crystal & system & method & mean bond length d$_{av}$ of Cu away from the domain wall [Å] & Cu mean bond length (domain wall) [Å] & average bond distance around Cu in the transition state of domain-wall migration [Å] \\
\hline
180° domain wall on the (11$\bar{2}$0) plane in wurtzite CuI & inversion domain boundary of armchair type, +3% equibiaxial strain ⊥ c & r2SCAN+rVV10 & 2.623 & 2.643 & 2.624 \\